r2SCAN+rVV10 on rescaled r2SCAN geometries run on cobalt monosilicide in P2₁3, one F atom captured by the Si monovacancy, F adjacent to 6 Co and 3 Si, including the cost of creating the Si vacancy, relative to gas-phase F₂ and pure silicon (remark: not checked against measurements) finished: energy of solution ΔE_sol (ZPE not included) = 2.22 eV, solution energy with zero-point vibrational energy (ZPVE) evaluated at the r2SCAN level = 2.22 eV
r2SCAN+rVV10 on r2SCAN geometries run on added Cu atom in a-GeSe₂, q = +1, E_F = E_g/2 above the VBM, average of the lowest-energy sites of all cells (remark: not checked against measurements; a learned potential made the glass; the guest binds to a flaw of the glass in some cells; the glass settled further in some cells) finished: solution energy with respect to elemental bulk Cu = 0.09 eV, solution energy referenced to the isolated Cu atom = -4.04 eV
RPBE on r2SCAN geometries run on nickel monosilicide in Pnma, Pdᵢ center (remark: not checked against measurements; it pushes an atom of Ni off its site) finished: Pd defect formation energy (reference: elemental bulk Pd) = 0.68 eV
RPBE on r2SCAN geometries run on added Ag atom in a-Ti₄₇N₃₃O₂₀, relaxed from the largest voids, site-averaged (remark: not checked against measurements; a learned potential made the glass) finished: solution energy with respect to elemental bulk Ag = 2.65 eV
PBEsol on rescaled r2SCAN geometries run on RuSi in Pm-3m, interstitial F, most stable site, F next to 1 Si, host Si displaced off the lattice sites, F taken from HF with release of H2 (remark: not checked against measurements) finished: energy of solution ΔE_sol (ZPE not included) = 5.43 eV, solution energy with zero-point vibrational energy (ZPVE) evaluated at the r2SCAN level = 5.40 eV
r²SCAN run on TaC in Fm-3m, interstitial Li (remark: not checked against measurements) finished: Li defect formation energy (reference: elemental bulk Li) = 4.44 eV
RPBE run on cobalt in Fm3̄m, bound vacancy–nitrogen pair, ferromagnetic, N with 5 Co neighbors, vacancy formation included, N referenced to gas-phase N₂ (remark: not checked against measurements) finished: energy of solution ΔE_sol (ZPE not included) = 2.00 eV, ZPE-corrected solution energy = 2.02 eV
RPBE on r2SCAN geometries run on tungsten disilicide in I4/mmm, In_Si center (remark: not checked against measurements; may not be converged with the cell's size) finished: solution energy of In relative to bulk In and bulk Si = 2.45 eV